DFT results

crystal, symmetry, method, energy of formation [eV/atom]
Zn2NiSi, #194, r2SCAN, -0.2
SrSnSb2O8, #12, SevenNet-l3i5 (machine-learned potential), -1.6